DFT results

formula; symmetry; case; theory; remark; relative energy taking the C2 atomic ordering with 67% unlike-species pairs as zero [meV atom⁻¹]
SnGe2O6; C2, #5; P1 site ordering, fraction of unlike pairs = 33%; MS2; doubtful: it includes the strain energy of another functional's geometry; 8.875
SeS2; C2, #5; C2 site ordering, fraction of unlike pairs = 33%; PET-OMAD-S+D3(BJ) (machine-learned potential); doubtful: it relaxed to a cell whose proportions differ from the given one's by over 8%; -11.70
GeSiS2Se2; P1, #1; P1 site ordering, fraction of unlike pairs = 58%; DFT-LDA; -; 0.621